ordered Hf0.5Ti0.5O2 (P2/c, no. 13), under uniaxial strain of +0.5% in the [001] direction by MACE-MPA-0 (machine-learned potential) => volume 11.3 Å³/atom